DFT results

hydrogen interstitial defect in a-In-Ga-O, In/Ga = 3/1, 180-atom sample no. 1, Fermi level at the conduction band minimum, against ½H2 by HSE06 (relaxed in HSE06) (remark: a learned potential made the glass; not checked against measurements) => formation energy at the most stable site in charge state +1 -1.29 eV, E_form at the most stable site (q = -1, hydride only for q = -1) 0.74 eV
Si2Cl6 adsorbed on Si(100)-(2×1), with one H on each dimer atom, coverage 0.85 per nm², intact by HSE06-D3//r²SCAN+rVV10 (remark: not checked against measurements) => E_ads (negative for stable adsorption) -0.70 eV
the Ti adatom on Al-terminated D022 Al3Ti(110), ideal cut, lowest-energy termination by PBEsol (remark: the same calculation in r2SCAN missed its lab check on pure metals' adatoms; its lowest form is Ti on Al's site plus Al adatom; a lower path may exist; uses lower magnetic states in which it wasn't relaxed) => migration energy E_m for motion across [-110] 1.30 eV, activation energy for diffusion perpendicular to [-110] (formation + migration), stoichiometric crystal at 300 °C 2.75 eV, hopping barrier across [-110] measured from the deepest metastable state on the hop path 0.76 eV
monoclinic HfO2 (P21/c), Fe on Hf's site, charge -1, spin 5/2, about C1 symmetry, nucleus: O with 3 Hf at 2.13 to 2.24 Å and 1 Fe at 2.17 Å, 2.17 Å from the atom with the most spin by DD-PBE0 on HSE06 geometries => ¹⁷O hyperfine coupling (A_xx + A_yy + A_zz)/3 -8.43 MHz, b(¹⁷O) in A∥ = a + 2b -2.19 MHz, ¹⁷O quadrupole coupling constant -1.17 MHz, net unpaired spin inside the atomic Voronoi polyhedron 0.072 electrons
gas-phase reaction MoOF4 + SiF(OSiH3)3 → Mo(OSi(OSiH3)3)F5, second reactant: a molecular model of a fluoride; surface modeled: silica by PBE0-D3(BJ)//ωB97X-D3(BJ) (ωB97X-V for some structures) (remark: not checked against measurements) => enthalpy of the singlet transition state relative to the separated reactants at 298 K 117.2 kJ mol⁻¹
amorphous phase of In-Ga-Zn-O with 4:2:3 cation stoichiometry, O atom (bonded to 1 In, 2 Ga and 1 Zn; 3.58 Å from the defect) at interstitial H (charge +1; as a hydroxyl; nearest metals Zn at 2.3 Å, Zn at 2.4 Å, Zn at 2.8 Å, In at 2.9 Å and Zn at 2.9 Å) by LAK on r²SCAN geometries (remark: such values missed their lab check; a learned potential made the glass; the sign means little, as η is near 1) => C_Q(¹⁷O) -2.28 MHz
TaGe2 (P6_222, hexagonal), r2SCAN structure by LAK + Boltzmann transport with a constant mean free path (remark: the same calculation in r2SCAN missed its lab check) => weak-field ordinary Hall coefficient at 295 K with the magnetic field along the a axis 3.37 ×10⁻¹⁰ m³/C, low-field ordinary R_H (295 K, H ∥ c) 5.20 ×10⁻¹⁰ m³/C, ordinary Hall coefficient R_0 in the weak-field limit at 295 K, averaged over directions (negative for electron-like carriers) 3.98 ×10⁻¹⁰ m³/C
A-La2O3, Y substitutional on La, net spin 1 μB at charge +1 and 0 μB at charge 0 by DD-r²SCAN (remark: such values missed their lab check) => E_em^vert (e⁻ capture, initial q = +1) 3.97 eV
amorphous SiO2 with 4.1 OH per nm², Hf atom (in a molecule with no bond to the surface; bonded to 2 Cl and 10 C) of intact adsorbed HfCp2Cl2, coverage 0.69 per nm² by PBEsol ΔSCF on r²SCAN+rVV10 geometries (remark: its lab check passed, but had no case like this; one small patch, and a learned potential made the glass; the surface is metastable, as it has a lower form; its calibration, in a metal, may not carry over; less sure for a transition metal in a compound) => Hf 4f7/2 core ionization energy (relative to the vacuum level of the surface with no adsorbate, calibrated using one experimental peak) 21.67 eV
one He atom on free-standing pristine hexagonal bilayer SiO2 by RPBE-D3(0) on r²SCAN+rVV10 geometries (remark: r2SCAN+rVV10 missed its lab check on the few such cases measured; partly strain, at r2SCAN+rVV10's lattice constant) => ΔE_TS for permeation (vs. free gas) 0.116 eV, through-plane migration barrier (physisorbed state → TS) 0.152 eV, energy barrier from the in-pore well to the highest point of the permeation path 0.155 eV
zinc-blende GaP (F-43m), interstitial Cu, charge +1, no free-carrier scattering, 1e20 defects/cm³, 300 K, relaxation-time approximation by r²SCAN + T-matrix and Boltzmann transport (remark: this method missed its lab check on dopants that give free carriers; the defect's scattering is probably a little low; may not be converged in the phonon mesh) => cut-off frequency below which phonon modes account for 50% of the lattice heat conduction 1.4 THz, Λ_ph at 50% cumulative κ_ph 330 nm
NiAl/ZrO2/NiAl capacitor (polar Pca2_1 (001) film, (110) electrodes, short-circuited), 8 cation planes thick, CsCl-type NiAl strained to fit the film, abrupt single-domain model, polarization counted from cubic fluorite, at the interface that the polarization points away from by r²SCAN+rVV10 (remark: not checked against measurements; the electrode is strained by up to 7.8%; an electrode reconstructed) => interfacial separation (outermost film cations to first electrode plane) 3.51 Å, Δz_buckling (first electrode layer) 1.50 Å, Bader charge per unit area of the electrode half nearer the interface 5.62 e/nm², average net Bader charge of the outermost O in the film -1.47 e, maximum protrusion of film oxygen beyond the film's outermost cations 1.37 Å